Computed values

Within r²SCAN, the La-Y-Ag compound La2YAg2 (#127) is found to have a ΔEf of -0.20 eV/atom. BaLaAuO3 (Cmcm) was studied in r²SCAN, where its ΔEf equals -2.51 eV/atom. chromium manganese tin nitride (CrMn6SnN2) (#123) was studied in r²SCAN, where its ΔEf equals -0.31 eV/atom. Within r²SCAN, the Fe-Ir-Al compound FeIr3Al2 (#123) is found to have a ΔEf of -0.75 eV/atom.